Computed values

We ran RPBE on rescaled rev-vdW-DF2 geometries on W substituting for one Rh atom 0.7 Å beneath the stepped Rh(211) surface (remark: the same calculation in rev-vdW-DF2 missed its lab check on pure metals) and found that its substitutional energy of W at the Rh site (μ_W and μ_Rh from the pure solids) is -0.68 eV and its E_seg (vs. equivalent site 4.5 Å deep, negative when this site is preferred) is 0.21 eV.
When the NiAl(110) slab with one Zn atom substituted at the Al site 2.1 Å below its Al/Ni-terminated surface is calculated with BEEF-vdW on rescaled rev-vdW-DF2 geometries (remark: the same calculation in rev-vdW-DF2 missed its lab check on pure metals), the substitutional energy of Zn at the Al site (μ_Zn and μ_Al from the pure solids) is 0.89 eV and the E_seg (vs. equivalent site 4.2 Å deep, negative when this site is preferred) is 0.10 eV.
When substitutional Pt (Si site, 1.4 Å deep) in Si-terminated RhSi(011) (MnP prototype) (axes b < a < c, Pt relaxes off the site) is calculated with rev-vdW-DF2 (remark: this method missed its lab check on pure metals), the substitutional energy of Pt at the Si site (μ_Pt and μ_Si from the pure solids) is 2.55 eV and the E_seg (vs. equivalent site 4.2 Å deep, negative when this site is preferred) is -0.47 eV.
When Al in place of one Cu atom 2.1 Å below the Cu(111) surface is calculated with r²SCAN+rVV10 on rescaled rev-vdW-DF2 geometries (remark: the same calculation in rev-vdW-DF2 missed its lab check on pure metals), the substitutional energy of Al at the Cu site (μ_Al and μ_Cu from the pure solids) is -0.66 eV and the E_seg (vs. equivalent site 4.1 Å deep, negative when this site is preferred) is 0.06 eV.
We ran r²SCAN+rVV10 on rescaled rev-vdW-DF2 geometries on C in place of one Ti atom 1.3 Å below the Al-terminated γ-TiAl(110) surface (indices of the four-atom cell, C relaxes off the site) (remark: the same calculation in rev-vdW-DF2 missed its lab check on pure metals; the slab may have a lower magnetic state; metastable, as a structure with a displaced host atom lies lower) and found that its energy cost of replacing one titanium atom by carbon, relative to gaseous CH4 less 2 H2 and to solid titanium is 3.16 eV and its E_seg (vs. equivalent site 4.2 Å deep, negative when this site is preferred) is 0.33 eV.
We ran RPBE on rescaled rev-vdW-DF2 geometries on C in place of one Al atom in the top plane of the Al-terminated RuAl(100) surface (C relaxes off the site) (remark: the same calculation in rev-vdW-DF2 missed its lab check on pure metals) and found that its energy cost of replacing one aluminum atom by carbon, relative to gaseous CH4 less 2 H2 and to solid aluminum is 3.07 eV and its E_seg (vs. equivalent site 5.8 Å deep, negative when this site is preferred) is -2.04 eV.
We ran BEEF-vdW on rescaled rev-vdW-DF2 geometries on Ru in place of one Co atom in the top plane of the ferromagnetic Co(0001) surface (remark: the same calculation in rev-vdW-DF2 missed its lab check on pure metals) and found that its substitution energy of Ru for Co relative to solid Ru and ferromagnetic bulk Co is 0.56 eV and its E_seg (vs. equivalent site 4.0 Å deep, negative when this site is preferred) is -0.14 eV.
When the NiSi(010) slab with one N atom substituted at the Ni site 3.3 Å below its Ni/Si-terminated surface (axes b < a < c, N relaxes off the site) is calculated with rev-vdW-DF2 (remark: this method missed its lab check on pure metals), the N-for-Ni substitutional energy with μ(N) = E(NH3, gas) − (3/2)E(H2, gas) and μ(Ni) = E(FM bulk Ni) per atom is 2.43 eV and the E_seg (vs. equivalent site 5.0 Å deep, negative when this site is preferred) is -0.27 eV.
When Pt_Al in the topmost plane of θ-CuAl2(001) (Al termination) (Pt relaxes off the site) is calculated with rev-vdW-DF2 (remark: this method missed its lab check on pure metals), the substitutional energy of Pt at the Al site (μ_Pt and μ_Al from the pure solids) is -1.04 eV and the E_seg (vs. equivalent site 4.7 Å deep, negative when this site is preferred) is -0.03 eV.
When a single oxygen atom substituted into the ruthenium lattice 2.3 Å beneath the (10-11) face (O relaxes off the site) is calculated with r²SCAN+rVV10 on rescaled rev-vdW-DF2 geometries (remark: the same calculation in rev-vdW-DF2 missed its lab check on pure metals; metastable, as the impurity lies over 1 eV lower away from the site), the formation energy of substitutional O on the Ru site relative to H2O(g) − H2(g) and Ru(s) is 3.87 eV and the E_seg (vs. equivalent site 4.4 Å deep, negative when this site is preferred) is 0.00 eV.
When the CoSi2(110) slab with one Ru atom substituted at the Co site 3.8 Å below its Co/Si-terminated surface is calculated with r²SCAN+rVV10 on rescaled rev-vdW-DF2 geometries (remark: the same calculation in rev-vdW-DF2 missed its lab check on pure metals), the substitution energy of Ru for Co relative to solid Ru and ferromagnetic bulk Co is 0.71 eV.
We ran BEEF-vdW on rescaled rev-vdW-DF2 geometries on a single tin atom substituted into the tungsten lattice 2.2 Å beneath the (110) face (remark: the same calculation in rev-vdW-DF2 missed its lab check on pure metals) and found that its substitution energy referenced to solid α-Sn and solid W is 2.05 eV and its E_seg (vs. equivalent site 4.4 Å deep, negative when this site is preferred) is 0.17 eV.